Relaxed structures from a DFT study of Mn on Si's site at the 90° Shockley partial in Si (Fd-3m)

They can include metastable forms and reference structures, such as a clean host or a free molecule. Learned potentials proposed many of the starting structures, and made any amorphous part.

The defect in the dipole's cell (MnSi575, net moment 3 μB), relaxed in r2SCAN:
576
Lattice="18.8433 -18.9121 -0.0004 21.0148 18.9121 -0.0003 0 0 15.3992" pbc="T T T"
Si 23.084 -12.99 0.046
Si 18.671 -12.199 0.043
Si 25.257 -12.158 0.035
Si 11.927 -9.847 0.036
Si 14.166 -9.046 0.002
Si 30.717 5.798 0.046
Si 26.251 9.052 0.001
Si 28.49 9.855 0.034
Si 15.174 12.17 0.04
Si 21.006 -16.15 0.11
Si 16.553 -15.345 0.101
Si 16.455 -12.985 0.053
Si 7.465 -6.658 0.062
Si 9.698 -5.788 0.053
Si 9.691 -3.372 0.073
Si 31.777 -2.886 0.13
Si 5.062 -2.749 0.119
Si 35.357 2.761 0.114
Si 8.648 2.897 0.129
Si 30.727 3.382 0.067
Si 4.34 3.569 0.106
Si 32.947 6.667 0.054
Si 21.755 12.194 0.077
Si 17.347 13.003 0.055
Si 23.963 12.995 0.064
Si 17.243 15.356 0.111
Si 23.866 15.356 0.107
Si 19.419 16.164 0.122
Si 37.943 -0.39 0.209
Si 2.479 0.404 0.206
Si 4.736 -0.393 0.27
Si 35.685 0.405 0.269
Si 31.334 -0.607 0.535
Si 9.089 0.618 0.536
Si 29.063 -0.618 1.419
Si 11.36 0.628 1.422
Si 15.742 -0.399 1.684
Si 22.416 -0.388 1.742
Si 18.005 0.388 1.743
Si 24.679 0.401 1.681
Si 26.372 -5.925 1.837
Si 26.434 -3.587 1.795
Si 13.146 -3.474 1.823
Si 19.901 -3.542 1.82
Si 28.648 -2.9 1.78
Si 15.447 -2.744 1.814
Si 22.138 -2.737 1.807
Si 18.284 2.734 1.803
Si 24.975 2.746 1.806
Si 11.778 2.91 1.78
Si 20.52 3.533 1.809
Si 27.274 3.481 1.817
Si 13.993 3.595 1.795
Si 14.057 5.934 1.835
Si 20.634 5.887 1.843
Si 22.883 6.623 1.814
Si 15.293 -9.836 1.932
Si 21.948 -9.843 1.916
Si 28.525 -9.797 1.86
Si 17.526 -9.053 1.918
Si 24.145 -9.037 1.903
Si 30.741 -6.786 1.857
Si 17.559 -6.691 1.873
Si 24.166 -6.694 1.86
Si 13.082 -5.854 1.88
Si 19.793 -5.901 1.862
Si 27.337 5.862 1.873
Si 16.264 6.702 1.855
Si 9.689 6.799 1.856
Si 22.893 8.945 1.857
Si 16.29 9.046 1.903
Si 11.91 9.809 1.861
Si 25.099 9.827 1.928
Si 18.494 9.857 1.906
Si 17.693 -16.137 2.034
Si 19.891 -15.345 2.026
Si 13.09 -13.013 1.985
Si 19.786 -12.99 1.974
Si 15.317 -12.206 1.972
Si 21.985 -12.197 1.964
Si 10.81 -9.024 1.962
Si 10.823 -6.62 1.964
Si 32.919 -5.98 1.969
Si 6.298 -5.896 1.994
Si 32.859 -3.648 2.042
Si 6.237 -3.519 2.03
Si 34.987 -2.755 2.044
Si 8.459 -2.652 2.034
Si 31.958 2.66 2.03
Si 5.438 2.771 2.041
Si 34.178 3.527 2.025
Si 7.568 3.661 2.041
Si 7.51 5.993 1.966
Si 29.594 6.63 1.959
Si 29.605 9.034 1.961
Si 18.449 12.211 1.975
Si 25.081 12.203 1.986
Si 20.651 12.992 2.019
Si 20.534 15.356 2.04
Si 22.729 16.153 2.04
Si 1.407 -0.398 2.125
Si 39.014 0.416 2.125
Si 34.618 -0.408 2.218
Si 5.804 0.424 2.216
Si 8.083 -0.313 2.395
Si 32.338 0.323 2.394
Si 12.372 -0.306 3.416
Si 28.049 0.314 3.414
Si 25.755 -0.398 3.581
Si 14.666 0.402 3.584
Si 29.652 -3.747 3.731
Si 16.551 -3.539 3.745
Si 23.204 -3.531 3.736
Si 18.813 -2.752 3.741
Si 25.427 -2.741 3.712
Si 12.022 -2.647 3.74
Si 19.083 -0.401 3.675
Si 21.339 0.406 3.673
Si 14.996 2.745 3.712
Si 28.398 2.656 3.735
Si 21.61 2.757 3.735
Si 17.219 3.53 3.732
Si 23.872 3.545 3.739
Si 10.775 3.758 3.731
Si 18.639 -9.84 3.848
Si 25.229 -9.824 3.833
Si 20.854 -9.048 3.835
Si 27.426 -9.049 3.787
Si 14.196 -6.666 3.809
Si 20.885 -6.69 3.792
Si 27.428 -6.729 3.767
Si 29.647 -6.052 3.77
Si 16.451 -5.901 3.793
Si 23.1 -5.887 3.78
Si 17.324 5.885 3.772
Si 23.969 5.908 3.774
Si 10.784 6.063 3.768
Si 13.004 6.741 3.765
Si 19.544 6.682 3.773
Si 26.222 6.675 3.802
Si 19.576 9.029 3.819
Si 13.012 9.061 3.787
Si 26.243 9.056 3.845
Si 15.211 9.838 3.832
Mn 21.831 9.916 3.77
Si 16.455 -12.985 3.903
Si 23.084 -12.99 3.896
Si 18.671 -12.199 3.893
Si 25.257 -12.158 3.885
Si 11.927 -9.846 3.885
Si 14.167 -9.046 3.852
Si 7.467 -6.656 3.909
Si 9.699 -5.788 3.901
Si 9.692 -3.372 3.922
Si 30.727 3.382 3.917
Si 30.716 5.798 3.896
Si 32.947 6.667 3.904
Si 28.484 9.857 3.884
Si 15.173 12.172 3.888
Si 17.345 13.007 3.902
Si 23.96 13.011 3.921
Si 21.006 -16.147 3.959
Si 16.553 -15.344 3.95
Si 31.778 -2.885 3.979
Si 5.07 -2.739 3.969
Si 35.356 2.763 3.964
Si 8.649 2.898 3.978
Si 4.34 3.57 3.956
Si 21.722 12.294 4.013
Si 17.243 15.36 3.96
Si 23.873 15.371 3.958
Si 19.417 16.172 3.97
Si 4.738 -0.385 4.119
Si 37.942 -0.384 4.056
Si 2.479 0.408 4.054
Si 35.684 0.408 4.118
Si 31.335 -0.607 4.385
Si 9.09 0.619 4.385
Si 29.063 -0.618 5.269
Si 11.361 0.629 5.271
Si 15.744 -0.396 5.534
Si 24.679 0.403 5.53
Si 26.434 -3.587 5.645
Si 28.648 -2.9 5.63
Si 22.416 -0.388 5.592
Si 18.007 0.394 5.593
Si 11.779 2.911 5.63
Si 13.995 3.598 5.645
Si 28.526 -9.798 5.709
Si 30.742 -6.786 5.706
Si 17.559 -6.69 5.723
Si 24.166 -6.694 5.71
Si 13.082 -5.853 5.729
Si 19.793 -5.9 5.712
Si 26.372 -5.925 5.687
Si 13.147 -3.473 5.673
Si 19.901 -3.541 5.67
Si 15.448 -2.741 5.664
Si 22.138 -2.736 5.657
Si 18.287 2.743 5.655
Si 24.974 2.748 5.656
Si 27.274 3.483 5.667
Si 20.523 3.551 5.663
Si 14.062 5.938 5.684
Si 20.63 5.911 5.702
Si 27.336 5.864 5.722
Si 16.271 6.708 5.704
Si 22.851 6.73 5.687
Si 9.69 6.798 5.705
Si 16.303 9.053 5.747
Si 11.911 9.809 5.709
Si 13.089 -13.012 5.835
Si 19.786 -12.99 5.824
Si 15.317 -12.206 5.822
Si 21.985 -12.197 5.814
Si 15.293 -9.836 5.781
Si 21.948 -9.843 5.765
Si 17.526 -9.053 5.767
Si 10.81 -9.023 5.811
Si 24.145 -9.037 5.753
Si 10.823 -6.619 5.813
Si 32.92 -5.98 5.818
Si 6.318 -5.88 5.842
Si 7.511 5.993 5.816
Si 29.594 6.631 5.809
Si 29.605 9.036 5.809
Si 22.89 9.101 5.791
Si 18.512 9.866 5.754
Si 25.127 9.863 5.775
Si 18.445 12.222 5.823
Si 25.105 12.233 5.831
Si 17.693 -16.136 5.884
Si 19.891 -15.345 5.876
Si 32.859 -3.648 5.892
Si 6.244 -3.508 5.88
Si 34.987 -2.753 5.895
Si 8.465 -2.646 5.884
Si 31.958 2.661 5.88
Si 5.438 2.772 5.892
Si 34.178 3.529 5.874
Si 7.568 3.661 5.891
Si 20.614 13.086 5.892
Si 20.517 15.42 5.916
Si 22.731 16.165 5.892
Si 1.41 -0.388 5.975
Si 39.012 0.416 5.977
Si 34.62 -0.406 6.068
Si 5.805 0.426 6.068
Si 8.086 -0.308 6.246
Si 32.338 0.324 6.244
Si 12.374 -0.303 7.266
Si 28.049 0.314 7.263
Si 25.755 -0.397 7.43
Si 14.669 0.406 7.434
Si 19.084 -0.4 7.525
Si 21.339 0.408 7.522
Si 27.427 -9.051 7.636
Si 20.886 -6.69 7.642
Si 27.429 -6.731 7.615
Si 29.647 -6.052 7.619
Si 16.452 -5.901 7.643
Si 23.101 -5.887 7.63
Si 29.653 -3.747 7.581
Si 16.551 -3.538 7.595
Si 23.204 -3.531 7.585
Si 18.814 -2.751 7.59
Si 25.427 -2.741 7.561
Si 12.024 -2.645 7.59
Si 15 2.75 7.562
Si 28.399 2.657 7.584
Si 21.609 2.76 7.584
Si 17.222 3.54 7.583
Si 23.867 3.556 7.579
Si 10.776 3.758 7.581
Si 17.328 5.897 7.626
Si 23.963 5.926 7.618
Si 10.784 6.063 7.618
Si 13.004 6.741 7.614
Si 19.541 6.704 7.633
Si 26.22 6.682 7.647
Si 13.012 9.061 7.633
Si 23.084 -12.989 7.745
Si 18.671 -12.199 7.743
Si 25.258 -12.158 7.734
Si 11.927 -9.846 7.735
Si 18.639 -9.839 7.697
Si 25.229 -9.825 7.682
Si 14.167 -9.046 7.701
Si 20.854 -9.048 7.685
Si 14.196 -6.665 7.659
Si 30.717 5.799 7.746
Si 19.575 9.063 7.685
Si 26.253 9.063 7.7
Si 15.211 9.838 7.679
Si 21.781 9.875 7.71
Si 28.493 9.863 7.733
Si 15.17 12.172 7.739
Si 21.006 -16.146 7.81
Si 16.554 -15.344 7.802
Si 16.455 -12.985 7.753
Si 7.474 -6.651 7.759
Si 9.705 -5.785 7.752
Si 9.695 -3.369 7.772
Si 31.778 -2.886 7.829
Si 5.067 -2.743 7.819
Si 35.354 2.768 7.814
Si 8.649 2.899 7.828
Si 30.728 3.383 7.767
Si 4.34 3.571 7.806
Si 32.947 6.668 7.754
Si 21.748 12.235 7.771
Si 17.34 13.007 7.753
Si 23.967 13.008 7.764
Si 17.24 15.362 7.811
Si 23.869 15.368 7.808
Si 19.405 16.199 7.84
Si 37.935 -0.365 7.917
Si 2.48 0.41 7.907
Si 4.738 -0.387 7.969
Si 35.679 0.415 7.972
Si 31.335 -0.607 8.234
Si 9.09 0.62 8.236
Si 29.064 -0.619 9.117
Si 11.361 0.629 9.121
Si 15.744 -0.395 9.384
Si 22.416 -0.387 9.44
Si 18.007 0.395 9.443
Si 24.678 0.407 9.375
Si 26.373 -5.928 9.535
Si 26.435 -3.591 9.492
Si 13.148 -3.472 9.523
Si 19.901 -3.541 9.519
Si 28.649 -2.901 9.479
Si 15.449 -2.741 9.514
Si 22.138 -2.736 9.506
Si 18.287 2.744 9.504
Si 24.972 2.756 9.5
Si 11.778 2.91 9.48
Si 27.273 3.485 9.514
Si 13.992 3.596 9.495
Si 20.523 3.551 9.513
Si 14.056 5.935 9.535
Si 15.293 -9.835 9.631
Si 21.949 -9.843 9.615
Si 28.526 -9.798 9.558
Si 17.526 -9.053 9.617
Si 24.146 -9.038 9.603
Si 30.74 -6.787 9.557
Si 17.559 -6.69 9.573
Si 24.167 -6.695 9.559
Si 13.084 -5.852 9.58
Si 19.793 -5.9 9.562
Si 20.631 5.91 9.553
Si 27.334 5.867 9.57
Si 16.261 6.705 9.556
Si 22.862 6.707 9.555
Si 9.689 6.798 9.555
Si 16.284 9.049 9.603
Si 22.898 9.071 9.619
Si 11.91 9.809 9.557
Si 18.478 9.858 9.614
Si 25.128 9.853 9.63
Si 17.694 -16.132 9.737
Si 19.892 -15.343 9.727
Si 13.09 -13.012 9.685
Si 19.787 -12.989 9.675
Si 15.317 -12.206 9.672
Si 21.985 -12.196 9.664
Si 10.813 -9.022 9.661
Si 10.826 -6.618 9.664
Si 32.917 -5.981 9.67
Si 6.317 -5.883 9.691
Si 32.857 -3.649 9.743
Si 6.244 -3.511 9.73
Si 34.984 -2.755 9.745
Si 8.465 -2.647 9.734
Si 31.959 2.661 9.729
Si 5.438 2.771 9.742
Si 34.178 3.529 9.726
Si 7.568 3.661 9.741
Si 7.51 5.993 9.665
Si 29.593 6.632 9.657
Si 29.608 9.037 9.66
Si 18.441 12.213 9.671
Si 25.105 12.224 9.68
Si 20.636 13.015 9.702
Si 20.529 15.371 9.742
Si 22.729 16.159 9.741
Si 1.408 -0.393 9.825
Si 39.015 0.423 9.832
Si 34.617 -0.407 9.919
Si 5.805 0.424 9.918
Si 8.085 -0.309 10.095
Si 32.337 0.323 10.095
Si 12.374 -0.304 11.116
Si 28.051 0.313 11.11
Si 25.758 -0.403 11.271
Si 14.668 0.405 11.284
Si 29.651 -3.747 11.431
Si 16.551 -3.539 11.445
Si 23.204 -3.532 11.434
Si 18.814 -2.752 11.44
Si 25.427 -2.744 11.406
Si 12.024 -2.646 11.44
Si 19.083 -0.401 11.374
Si 21.339 0.406 11.371
Si 14.999 2.749 11.411
Si 28.4 2.656 11.431
Si 21.61 2.757 11.433
Si 17.221 3.538 11.433
Si 23.871 3.546 11.434
Si 10.774 3.757 11.431
Si 18.639 -9.84 11.548
Si 25.23 -9.825 11.533
Si 27.427 -9.05 11.486
Si 20.854 -9.048 11.535
Si 14.196 -6.665 11.509
Si 20.885 -6.69 11.491
Si 27.427 -6.73 11.467
Si 29.646 -6.053 11.47
Si 16.452 -5.901 11.493
Si 23.101 -5.888 11.478
Si 17.325 5.895 11.475
Si 23.97 5.91 11.475
Si 10.781 6.062 11.468
Si 13 6.74 11.465
Si 19.539 6.699 11.484
Si 26.224 6.677 11.501
Si 13.004 9.06 11.486
Si 19.572 9.058 11.531
Si 26.254 9.058 11.55
Si 15.199 9.836 11.532
Si 21.784 9.854 11.544
Si 16.455 -12.984 11.604
Si 23.084 -12.99 11.596
Si 18.671 -12.199 11.593
Si 25.258 -12.158 11.585
Si 11.928 -9.846 11.585
Si 14.168 -9.046 11.551
Si 7.472 -6.653 11.609
Si 9.703 -5.786 11.602
Si 9.694 -3.37 11.622
Si 30.728 3.383 11.616
Si 30.717 5.799 11.594
Si 32.948 6.668 11.603
Si 28.493 9.86 11.584
Si 15.171 12.17 11.589
Si 21.752 12.214 11.616
Si 17.343 13.004 11.603
Si 23.967 13.001 11.612
Si 21.007 -16.149 11.66
Si 16.553 -15.343 11.653
Si 31.776 -2.886 11.68
Si 5.065 -2.747 11.668
Si 35.357 2.762 11.664
Si 8.648 2.897 11.678
Si 4.34 3.57 11.656
Si 17.241 15.357 11.66
Si 23.868 15.361 11.656
Si 19.417 16.166 11.675
Si 4.737 -0.39 11.819
Si 37.943 -0.388 11.759
Si 2.479 0.406 11.756
Si 35.685 0.406 11.82
Si 31.333 -0.607 12.085
Si 9.089 0.619 12.086
Si 29.062 -0.618 12.968
Si 11.36 0.628 12.971
Si 15.743 -0.397 13.233
Si 24.683 0.39 13.22
Si 26.433 -3.586 13.344
Si 28.647 -2.9 13.329
Si 22.417 -0.392 13.288
Si 18.006 0.392 13.293
Si 24.982 2.729 13.341
Si 11.777 2.909 13.33
Si 13.991 3.595 13.345
Si 28.524 -9.798 13.41
Si 30.741 -6.787 13.407
Si 17.559 -6.691 13.423
Si 24.166 -6.694 13.409
Si 13.082 -5.853 13.43
Si 19.793 -5.901 13.411
Si 26.371 -5.925 13.386
Si 13.147 -3.473 13.373
Si 19.901 -3.543 13.368
Si 15.448 -2.742 13.364
Si 22.138 -2.739 13.355
Si 18.286 2.741 13.354
Si 20.523 3.545 13.362
Si 27.276 3.48 13.363
Si 14.054 5.933 13.385
Si 20.631 5.904 13.402
Si 27.34 5.861 13.419
Si 16.26 6.702 13.406
Si 22.865 6.693 13.407
Si 9.688 6.798 13.405
Si 11.908 9.809 13.411
Si 13.089 -13.013 13.535
Si 19.786 -12.991 13.524
Si 15.316 -12.205 13.522
Si 21.985 -12.197 13.514
Si 15.293 -9.835 13.481
Si 21.949 -9.843 13.465
Si 17.525 -9.053 13.467
Si 10.812 -9.023 13.511
Si 24.146 -9.038 13.453
Si 10.823 -6.619 13.515
Si 32.919 -5.981 13.519
Si 6.314 -5.887 13.541
Si 7.509 5.992 13.516
Si 29.597 6.63 13.507
Si 16.282 9.046 13.45
Si 29.608 9.034 13.509
Si 22.898 9.058 13.452
Si 25.127 9.846 13.48
Si 18.477 9.852 13.461
Si 18.443 12.207 13.522
Si 25.102 12.217 13.53
Si 17.694 -16.139 13.585
Si 19.891 -15.347 13.577
Si 32.858 -3.649 13.593
Si 6.242 -3.514 13.58
Si 34.987 -2.756 13.595
Si 8.463 -2.649 13.584
Si 31.958 2.66 13.579
Si 5.438 2.769 13.592
Si 34.179 3.526 13.575
Si 7.568 3.66 13.591
Si 20.641 12.998 13.555
Si 20.533 15.356 13.591
Si 22.729 16.153 13.59
Si 1.408 -0.399 13.674
Si 39.014 0.413 13.677
Si 34.619 -0.409 13.768
Si 5.804 0.422 13.768
Si 8.084 -0.311 13.945
Si 32.338 0.323 13.944
Si 12.372 -0.306 14.966
Si 28.049 0.314 14.963
Si 25.755 -0.398 15.129
Si 14.667 0.403 15.134
Si 19.083 -0.404 15.223
Si 21.339 0.4 15.22
Si 27.426 -9.049 15.337
Si 20.885 -6.69 15.341
Si 27.427 -6.729 15.316
Si 29.646 -6.052 15.32
Si 16.451 -5.902 15.343
Si 23.1 -5.887 15.329
Si 29.651 -3.747 15.281
Si 16.551 -3.54 15.295
Si 23.204 -3.531 15.285
Si 18.813 -2.754 15.289
Si 25.426 -2.741 15.261
Si 12.022 -2.647 15.29
Si 14.997 2.747 15.261
Si 21.611 2.747 15.279
Si 28.399 2.655 15.283
Si 17.22 3.535 15.283
Si 23.881 3.511 15.267
Si 10.774 3.757 15.281
Si 17.325 5.891 15.323
Si 23.987 5.859 15.298
Si 10.782 6.062 15.318
Si 13.001 6.739 15.315
Si 19.539 6.692 15.332
Si 26.225 6.669 15.348
Si 13.007 9.059 15.338
Si 18.639 -9.84 15.397
Si 25.228 -9.825 15.383
Si 20.854 -9.048 15.385
Si 14.196 -6.666 15.359
Si 19.576 9.051 15.374
Si 15.205 9.836 15.382
Si 21.792 9.831 15.384
